A surface Mo atom (bonded to O and 10 Mo, and to S of the adsorbate; 1.1 Å below the adsorbate-free surface's top heavy atom) beside intact adsorbed MeSH on half-monolayer (2×1) phase of O in triply coordinated sites on Mo(110) (surface coverage 0.89 nm⁻²) was studied in PBEsol ΔSCF on r2SCAN+rVV10 geometries (remark: its lab check passed, but had no case like this; at best metastable, as a reacted form is lower), where its binding energy E_b of the molybdenum 3d5/2 level with respect to the Fermi energy after calibration to one experimental line equals 228.05 eV and its ΔE_B(Mo 3d5/2) relative to the substrate line equals 0.15 eV.